r²SCAN gives Ca2Mg15In2 in R-3m, No. 166 a plasma energy of 3.52 eV, a root-mean-square Fermi velocity of 5.75 ×10⁵ m/s, a figure of merit ρ0λ of 24.8 ×10⁻¹⁶ Ω m², a lowest plasma frequency ωp of 3.32 eV, a largest intraband plasma frequency of 3.87 eV and an electrical resistivity times electron mean free path (ρ·λ) for transport along the best axis of 20.6 ×10⁻¹⁶ Ω m².
r²SCAN predicts that VNi3Pd2 in Cmmm, No. 65 has a plasma energy of 3.58 eV, a root-mean-square Fermi velocity of 2.68 ×10⁵ m/s, a figure of merit ρ0λ of 11.7 ×10⁻¹⁶ Ω m², a lowest plasma frequency ωp of 2.93 eV, a largest intraband plasma frequency of 3.96 eV and an electrical resistivity times electron mean free path (ρ·λ) for transport along the best axis of 9.73 ×10⁻¹⁶ Ω m².